When Al4CdSb4S (R3m) is calculated with DFT-PBEsol (remark: without LO-TO splitting), the highest zone-center phonon is 429 cm-1. When ThZnN2 (Pmmn) is calculated with rVV10+SOC, the transverse speed of sound in a polycrystal is 2.255 km/s and the elastic Debye temperature is 298.5 K. We ran hybrid DFT (HSE06) on NbMo2Se2Te4 (P3m1) and found that its density of states within about 0.2 eV of the Fermi level is 0.396 states/eV per atom. We ran DFT-PBEsol on AgCaP (P63/mmc) (remark: without LO-TO splitting) and found that its highest zone-center phonon is 274 cm-1. When Pt3CoSi8 (Cmmm) is calculated with DFT-PBEsol, the resistivity at 300 K is 12.6 μΩ cm. When zinc aluminum selenide (P-42m) (+0.75% uniaxial strain parallel to [110]) is calculated with DFT (r2SCAN), the energy relative to the unstrained cell is 0.381 meV/atom and the uniaxial stress, positive in tension is 0.677 GPa. We ran r²SCAN+rVV10 on Al2Si2TeS (P2/m) (remark: doubtful) and found that its electron effective mass is 0.41 m_e. We ran DFT (LDA) on BiNiSc2 (Amm2) and found that its formation energy is -0.51 eV/atom.